{"compound": "Sm", "space_group": "#194", "method": "PBE", "cell parameter a [angstrom]": 3.815, "lattice constant c [angstrom]": 6.124, "ρ [g/cm3]": 6.471, "mean nearest-neighbour (NN) spacing [angstrom]": 3.772, "minimum distance between any two atoms [angstrom]": 3.772, "expt.": "a = 3.663, c = 5.845 Å (β, hcp, above 734 C), density 7.353 g/cm³ (β, hcp, 723 K, phase stabilized by impurities)"}
{"compound": "ordered MoSe1.75Te0.25", "space_group": "#156", "system": "neutral selenium vacancy (site 3 of 7), 48-atom cell, chemical potentials of the pure elements", "method": "r2SCAN+rVV10", "remark": "doubtful: it includes the strain energy of another functional's geometry", "ΔE_f [eV]": 3.21}
{"compound": "FeB-type HfSi (100)", "space_group": "#62", "system": "13.6 Å thick film", "method": "r2SCAN", "electron work function [eV]": 2.67}
{"compound": "BiSbSTe2", "system": "sheet", "method": "r2SCAN", "ionization potential [eV]": 5.37}